Ge_3≡Ge• plus NH<sub>2</sub> near the Ge(001) interface with GeO<sub>2</sub>, in the germanium, 1.4 Å away from interface 2; DFT (r2SCAN) (remark: one site in one model; the passivant also bonds to other atoms; its depth differs with its charge; this method missed its lab check); N–H interatomic distance, q = 0 1.026 angstrom; harmonic N-H stretch frequency at charge 0 3314 cm^-1; anharmonic N–H stretching frequency, charge state 0 3122 cm^-1; harmonic N-D stretch wavenumber at charge state 0 2422 cm^-1; anharmonic N-deuterium stretching vibrational frequency in the 0 charge state 2320 cm^-1